Crystal, Symmetry, System, Method, Remark, net magnetization [μB/atom]
hexagonal potassium chromite(11-20) slab, "P63/mmc, no. 194", 6.1 Å film, GGA-PBEsol, not the ground state, 0.8
Ti4AgZn, -, "thin (110)-oriented layer, about 8 Å thick, with Cu for the outermost Ag", HSE, -, 0.5
monoclinic MnNiSe3S, "Cm, no. 8", -, rev-vdW-DF2, -, 0.4
tetragonal ZrVAg2Ga4, "P4mm, no. 99", -, HSE, -, 0.3